Simulation summary

Q: What does r2SCAN+rVV10 give for the (110) surface plane of CuCdAlS3 in C2221?
A: The ionization potential (semilocal DFT) is 5.15 eV and the electron affinity χ from a semilocal functional is 3.64 eV.

Q: What does r2SCAN meta-GGA give for SrAu2In2 in P4/nmm?
A: The calculated E_gap is 0.00 eV.